Simulation summary

## amorphous In-Ga-Zn oxide (In:Ga:Zn = 2:1:2), In atom (bonded to 6 O; 3.78 Å from the defect) at interstitial H (charge -1; as H on metal; nearest metals Zn at 1.6 Å, In at 2.0 Å, Zn at 2.8 Å, Zn at 3.5 Å and Zn at 3.6 Å)
HSE06 on r²SCAN geometries results
remark: such values missed their lab check, which had only other elements; a learned potential made the glass; usually not the lowest form at this charge
quadrupole coupling C_Q of ¹¹⁵In: -280 MHz

## substitutional Mg on Si sites at the (112)[1$\bar{1}$0] symmetric tilt grain boundary of C11b-MoSi$_2$, solute on the Si site 2.8 Å away from the interface plane, boundary area of 0.82 nm² per solute atom
r2SCAN results
remark: not checked against measurements
segregation energy from a substitutional site in bulk MoSi2 (negative if bound): -0.32 eV

## gas-phase reaction Al(CH3CH(CH2)CH3)2Cl → Al(CH3CH(CH2)CH3)(CH3CHCH2)Cl + CH3
optB88-vdW//PBE0-D3(BJ) results
remark: not checked against measurements
reaction enthalpy at 298 K: 300.9 kJ/mol

## amorphous In-Ga oxide (In:Ga = 1:2), Ga atom (bonded to 4 O; 2.67 Å from the defect) at interstitial H (charge +1; as a hydroxyl; nearest metals Ga at 2.3 Å, In at 2.5 Å, Ga at 2.7 Å, Ga at 2.8 Å and In at 3.1 Å)
LAK on r²SCAN geometries results
remark: such values missed their lab check; a learned potential made the glass
quadrupole coupling C_Q of ⁷¹Ga: 6.1 MHz

## (Y, F) co-substituted perovskite CaTiO$_3$ (1 Y on Ti sites and 1 F on O sites per 8 formula units), lowest-energy config. found, stress = 0, SG P1, pseudocubic a ≤ b ≤ c
PBEsol results
remark: not checked against measurements
lattice constant a: 3.849 Å
lattice constant b: 3.850 Å
lattice constant c: 3.872 Å
volume per formula unit: 57.35 Å³
mean bond angle at the anions that join octahedra: 150.3 degrees
largest deviation of a cell angle from 90°: 1.4 degrees

## cubic CoSi$_2$ (space group Fm$\bar{3}$m, no. 225), Mo$_{Co}$, Δμ$_i$ ≤ 0 and vacancy E$_f$ ≥ 0 as the only bounds on the rich limits, no limits from other compounds
r2SCAN results
remark: not checked against measurements
solution energy (Co-rich, Mo from bulk Mo): 2.62 eV
solution energy (Si-rich, Mo from bulk Mo): 1.39 eV

## baddeleyite (ZrO$_2$), As$_{O}$, charge +2, spin 1/2, on the O site with 3 Zr at a mean 2.09 Å, about C1 symmetry, nucleus: O with 4 Zr at 2.05 to 2.34 Å, 2.57 Å from the atom with the most spin
r²SCAN on HSE06 geometries results
remark: this charge is never the stable one; in a test radical the isotropic part was over 25% off the all-electron value
isotropic ¹⁷O hyperfine coupling a: -14.9 MHz
axial ¹⁷O hyperfine coupling b (A∥ = a + 2b): -3.89 MHz

## CH$_3$CH$_2$CH/TiN(100) with mixed N/Ti termination
r²SCAN+rVV10//rev-vdW-DF2 results
remark: the same calculation in rev-vdW-DF2 missed its lab check
formation energy (against CH4(g) and H2(g)): 3.10 eV

## adsorbate-free W(110) surface, ordered monolayer of the amine C6H7N (R-NH2 → RNH2*, R = phenyl), packing density 4.04 molecules/nm², 2 per supercell
rev-vdW-DF2 results
remark: this kind of calculation missed its lab check; such tilts were far too large
mean tilt of the tails from the surface normal: 61.5 degrees

## a C dangling bond (backed by three Si, a C adatom on the hollow site) near the interface of SiO2 on the polar faces of 4H-SiC (model 3), 0.4 Å into the amorphous SiO2 from interface 1, the Si face, (0001), of 4H-SiC against SiO2
r2SCAN results
remark: one site in one model; shallow levels aren't counted
stable charge with the Fermi level at the VBM of 4H-SiC: 0.00 e
stable charge with the Fermi level at the CBM of 4H-SiC: -1 e

## the reaction Ta(CH3O)2N* + H* → Ta(CH3O)N* + CH3OH* on N-terminated ε-TaN(10-11)
r²SCAN+rVV10//rev-vdW-DF2 results
remark: this method puts whole depositions too far uphill
reaction energy (each species adsorbed separately): 2.09 eV

## gas-phase dissociation VO(OiPr) → VO + OiPr
B2GP-PLYP-D3(BJ)//ωB97X-D3(BJ) results
remark: not checked against measurements
bond dissociation energy at 0 K: 4.08 eV

## amorphous oxide with a metal composition of In:Ga:Zn = 2:1:3, Zn atom (bonded to 4 O at 1.92 to 2.14 Å), melt-quench model no. 1, without defects
LAK on r²SCAN geometries results
remark: such values missed their lab check; a learned potential made the glass
quadrupole coupling C_Q of ⁶⁷Zn: 24.4 MHz

## gas-phase reaction BeEt2 → BeEt + Et
a collision-limit estimate on ωB97M-V//PBE0-D3(BJ) results
remark: not checked against measurements
log10 of an upper bound on the high-pressure rate constant in s⁻¹ (200 °C): -22.0
log10 of an upper bound on the high-pressure rate constant in s⁻¹ (300 °C): -14.7
log10 of an upper bound on the high-pressure rate constant in s⁻¹ (400 °C): -9.7

## amorphous oxide with a metal composition of In:Ga:Zn = 5:1:3, O atom (of those within 4 Å) whose 1s level changes most at an O vacancy holding one H (charge +1)
r²SCAN ΔSCF results
remark: not checked against measurements; a learned potential made the glass; without the cell's charged background, about 0.2 eV higher per unit of positive charge; some sites aren't minima in HSE06; some sites include a lasting rearrangement of the glass
core-level O 1s binding-energy shift (relative to its element's mean in the defect-free film, mean over 12 sites): 0.09 eV
core-level O 1s binding-energy shift (relative to its element's mean in the defect-free film, lowest of 12 sites): -0.70 eV
core-level O 1s binding-energy shift (relative to its element's mean in the defect-free film, highest of 12 sites): 0.58 eV
core-level O 1s binding-energy shift (relative to its element's mean in the defect-free film, mean over the 3 sites where it's bonded to 2 In, 1 Ga and 1 Zn): 0.36 eV
core-level O 1s binding-energy shift (relative to its element's mean in the defect-free film, mean over the 3 sites where it's bonded to 3 In and 1 Zn): 0.07 eV

## gas-phase reaction Ga(Me-amd)3 + H2O → Ga(OH)(Me-amd)2 + HMe-amd, Me-amd: N,N'-dimethylacetamidinato
PBE0-D3(BJ) results
remark: not checked against measurements; the saddle lies below the separated products; the reactants first form a complex; the barrier from the reactants' complex may be much higher
activation enthalpy at 298 K (one step, from separated reactants): -57.6 kJ/mol
activation entropy at 298 K and 1 bar (one step, from separated reactants): -210 J/(mol K)

## oxygen interstitial defect in amorphous In-Ga-Zn oxide of metal composition In:Ga:Zn = 1:4:1, at a site where it rests at charge 0 as a peroxide ion, with O bonded to Ga at 1.84 Å, Zn at 2.04 Å, and O bonded to In at 2.22 Å, Ga at 2.28 Å
r2SCAN results
remark: a learned potential made the glass; not checked against measurements, and a related check on crystals missed; a single hole may be bound too weakly; one site in one model; includes a lasting rearrangement of the glass; a lower form of another sort isn't counted; the holes would rather be in the valence band
transition level below conduction band (-1/-2): 1.62 eV
transition level above valence band (-1/-2): -0.06 eV

## amorphous SiO$_2$ with 4.1×10¹⁴ OH/cm², bis(dimethylamino)dimethylsilane adsorbed, in-plane cell area 1.45 nm²
transition-state theory on rev-vdW-DF2//r²SCAN+rVV10 results
remark: not checked against measurements; one patch of a glass that a learned potential made; the slab has a lower form
Arrhenius activation energy of molecular desorption (250 °C): 1.15 eV
log10 of the rate constant of molecular desorption in s⁻¹ (150 °C): 6.5
log10 of the rate constant of molecular desorption in s⁻¹ (250 °C): 9.1
log10 of the rate constant of molecular desorption in s⁻¹ (350 °C): 10.9
log10 of the rate constant of molecular desorption in s⁻¹ (450 °C): 12.1

## wurtzite ZnO (space group P63mc), Pt on Zn's site
HSE06 results
distance from the Pt atom to its nearest neighbour, O (charge +2): 1.99 Å
displacement of the Pt atom from the lattice site (charge +2): 0.29 Å
distance from the Pt atom to its nearest neighbour, O (charge +1): 2.02 Å
displacement of the Pt atom from the lattice site (charge +1): 0.43 Å
distance from the Pt atom to its nearest neighbour, O (charge 0): 2.04 Å
displacement of the Pt atom from the lattice site (charge 0): 0.47 Å

## Mo(110) (clean surface), isopropanol adsorbed, in-plane cell area 1.12 nm²
r²SCAN+rVV10 results
change in the cell's dipole moment on adsorption (positive if its positive end points outward): 0.63 e Å
change in work function on adsorption: -1.03 eV
zero-point correction to the adsorption energy: 0.02 eV
harmonic entropy of adsorption (250 °C, 1 bar): -164 J/(mol K)

## an adlayer of CH3C on Si/Ti-terminated C54-TiSi2(131) (axes a < b < c), 1.11 nm² cell
RPBE//rev-vdW-DF2 results
remark: not checked against measurements
mean formation energy per adsorbate (8.1 per nm², against CH4(g) and H2(g)): 2.47 eV
mean formation energy per adsorbate (9.0 per nm², against CH4(g) and H2(g)): 2.72 eV
mean formation energy per adsorbate (10.0 per nm², against CH4(g) and H2(g)): 2.96 eV

## first transition state in the aqueous cleavage of the Si-O bond of Si(CH3)-O at a corner of the cage Si4O6, whose other corners bear H (a cluster model of a low-k organosilicate) by HF, 3 further explicit waters, etchant at 1 mol/L, associative path; at this point: Si-F forms and H transfer
B3LYP-D4/C-PCM results
Si-O distance (bond to the leaving group): 1.690 Å
magnitude of the imaginary frequency: 218 cm-1
Si-F distance (forming bond): 2.226 Å
angle between the forming bond and the bond to the leaving group: 83 degrees

## polar orthorhombic (Pca21) ZrO2 with Si on 3.12% of the cation sites and uncompensated vacancies on 3.12% of the O sites, stress-free, one quasi-random Zr31SiO62 cell
HSE06 results
remark: not checked against measurements
mean static permittivity (at fixed strain): 25.8
mean optical permittivity: 5.02
static permittivity along the long axis a (at fixed strain): 21.3
static permittivity along b (at fixed strain): 28.5
static permittivity along the polar axis c (at fixed strain): 27.6

## amorphous gallium-zinc oxide (1:5 Ga:Zn), Zn atom (bonded to 3 O; to 4 O without the defect; 1.73 Å from the defect) at an O vacancy (charge 0; the missing O was bonded to 4 Zn; nearest metals Zn at 1.6 Å, Zn at 1.7 Å, Zn at 1.7 Å, Zn at 1.9 Å and Zn at 3.7 Å)
r2SCAN results
remark: not checked against measurements; a learned potential made the glass; with the core hole its sign may differ
initial-state Zn 1s binding-energy shift (relative to its element's mean in the defect-free film): 1.05 eV
initial-state Zn 1s binding-energy shift (relative to the same atom without the defect): 0.88 eV